V₉MoW [Cm, #8], under 1.5 GPa pressure
functional: MACE-MPA-0 (machine-learned potential)
cell volume per atom: 13.8 Å³/atom